Simulation summary

[transition-state theory on optB88-vdW//r²SCAN+rVV10] bare W(110), Si2Cl6 adsorbed on a full inhibitor layer of butanethiol (bound by BuSH → C4H9S* + ½ H2; 6.1 per nm²), less one molecule per cell,, 1.48 nm² cell (remark: not checked against measurements; the reference layer relaxed to a lower form; with estimated vibrations): 250 °C rate constant for desorption as the intact molecule, as log10(k/s⁻¹) = 11.1, 400 °C rate constant for desorption as the intact molecule, as log10(k/s⁻¹) = 12.4, 550 °C rate constant for desorption as the intact molecule, as log10(k/s⁻¹) = 13.2
[transition-state theory on optB88-vdW//r²SCAN+rVV10] bare (111) face of copper, reaction HfCp2Me2 → HfC11H13* + CH3* (HfCp2Me2 = bis(cyclopentadienyl)dimethylhafnium) at a full inhibitor layer of 3-hexyne (bound by hexyne → C6H9* + ½ H2; 2.7 per nm²), 1.48 nm² supercell, gas pressure 10 Pa (remark: not checked against measurements; a higher saddle may lie on the way; a surface atom is drawn up, over an unknown barrier; an unconfirmed saddle; the product can fall back, so it assumes a further step that takes 1 s; with estimated vibrations): log10 of net reaction events per site per second at 150 °C, disregarding competing reactions = -40.2, log10 of net reaction events per site per second at 250 °C, disregarding competing reactions = -35.2, log10 of net reaction events per site per second at 350 °C, disregarding competing reactions = -31.8
[HSE06-D3(BJ)//r²SCAN+rVV10] Si(110) slab with one H adsorbed on each Si atom of the top layer, reaction Si-H* + MoCl5 → Si-Cl* + MoHCl4, supercell area of 1.25 nm² (remark: r2SCAN+rVV10 missed its lab check on barriers; its electronic state is in doubt): energy barrier with respect to the adsorbed state = 0.84 eV
[r²SCAN+rVV10] bare Pt(111), reaction [C4H9O3P]H* + Hf(NMe2)4 → [C4H9O3P]Hf(NMe2)3* + HNMe2 (Hf(NMe2)4 = tetrakis(dimethylamido)hafnium) at a full inhibitor layer of butylphosphonic acid (bound by BuPO3H2 → PC4H10O3* + ½ H2; 4.8 per nm²), less one molecule per cell,, 1.67 nm² cell (remark: not checked against measurements; the reference layer relaxed to a lower form): ΔE_rxn (separated reactants → adsorbed products) = -2.90 eV, reaction energy between isolated reactants and isolated products = -1.66 eV
[optB88-vdW//r²SCAN+rVV10] bare TiN(100) surface, bis(ethylcyclopentadienyl)ruthenium adsorbed on a full inhibitor layer of phenylphosphonic acid (bound by PhPO3H2 → PC6H6O3* + ½ H2; 4.5 per nm²), less one molecule per cell,, supercell area of 1.78 nm² (remark: not checked against measurements): adsorption energy for molecular (undissociated) adsorption, negative if favourable = -0.94 eV
[RPBE//r²SCAN+rVV10] bare (111) face of iridium, full inhibitor layer of (dimethylamino)trimethylsilane (bound by SiMe3(NMe2) → SiC5H14N* + ½ H2), in-plane cell area 1.59 nm², areal density of 1.9 molecules/nm² (remark: r2SCAN+rVV10 missed its lab check on layers' densities and losses): average reaction energy per molecule = 1.15 eV
[r²SCAN+rVV10] amorphous WO3 with 4.1 OH per nm² (a model of tungsten's native oxide), tricarbonyl(cycloheptatriene)molybdenum adsorbed, 1.46 nm² cell (remark: one patch of a glass that a learned potential made): shortest O–H distance between the molecule and the surface (O in the molecule, H in the surface) = 1.80 angstrom, q_Bader of the adsorbed molecule = 0.04 e
[transition-state theory on r²SCAN+rVV10] a-SiO2 (4.1 OH/nm²), HfCl4 adsorbed on a full inhibitor layer of bis(dimethylamino)dimethylsilane (bound by SiMe2(NMe2)2 + H* → SiC4H12N* + C2H7N; 2.1 per nm²), supercell area of 1.45 nm² (remark: not checked against measurements; one patch of a glass that a learned potential made; the slab has a lower form; with estimated vibrations): log10 of the prefactor of molecular desorption in s⁻¹ at 250 °C = 17.4